First-principles data

Q: What does RPBE ΔSCF on r²SCAN+rVV10 geometries give for a surface Mo atom (bonded to 10 Mo, and to Ni of the adsorbate; level with the adsorbate-free surface's top heavy atom) beside intact adsorbed NiCp2 on bare Mo(110) (coverage 0.89 per nm²) (remark: its lab check passed, but had no case like this; partly dissociated, with a bond stretched by over 18%; at best metastable, as a reacted form is lower)?
A: The core-level Mo 3d5/2 binding energy (from the Fermi level, calibrated to one measured line) is 227.69 eV and the core-level Mo 3d5/2 binding-energy shift (relative to the substrate's own line) is -0.21 eV.